First-principles data

We ran RPBE//rev-vdW-DF2 on the reaction CCCC* → CCC* + C* on Al-terminated θ-CuAl$_2$(001) (remark: not checked against measurements; the surface itself rearranges) and found that its energy of reaction with all species adsorbed separately is 0.06 eV.

When (Y, Ta) co-doped monoclinic Hf$_{0.5}$Zr$_{0.5}$O$_2$ (P21/c) with 6.25% Y and 6.25% Ta on the cation sites (ε$_{xx}$ = ε$_{yy}$ = +2% referred to the polar phase's (001) plane, this phase's own lowest-energy orientation, one SQS realization, Hf$_{14}$Zr$_{14}$Y$_2$Ta$_2$O$_{64}$) is calculated with PBEsol (remark: not checked against measurements), the tr(ε^S)/3 (static, relative) is 19.8, the strain-clamped static permittivity along the film normal, with both the long axis and the twofold axis in the plane of the film is 22.7, the average high-frequency dielectric constant ε$_∞$ is 5.12, the lowest principal static dielectric constant at constant strain is 16.5, the middle eigenvalue of the static dielectric tensor at fixed strain is 20.1 and the highest principal static relative permittivity at constant strain is 22.7.

When a single gas-phase pair of neutral As and La atoms (lowest electronic state found, head-on collision, vs. center-of-mass energy) is calculated with scalar-relativistic CCSD(T) (remark: not checked against measurements), the r$_{min}$(E = 1 eV) is 1.975 angstrom, the r$_{min}$(E = 3 eV) is 1.896 angstrom, the r$_{min}$(E = 10 eV) is 1.725 angstrom, the r$_{min}$(E = 30 eV) is 1.498 angstrom, the r$_{min}$(E = 100 eV) is 1.199 angstrom and the r$_{min}$(E = 300 eV) is 0.924 angstrom.

When the reaction TaH2Cp2* → TaH2(Cp)* + (Cp)* on Si-terminated TaSi2(10-12) is calculated with harmonic transition-state theory on r2SCAN+rVV10//rev-vdW-DF2 (remark: the same calculation in rev-vdW-DF2 missed its lab check on barriers; the surface itself rearranges; the barrier may be far too high, as the path may not begin at the reactant's lowest pose), the log10 of the site-normalized backward rate constant in s⁻¹ at unit coverages, 300 °C is -7.2.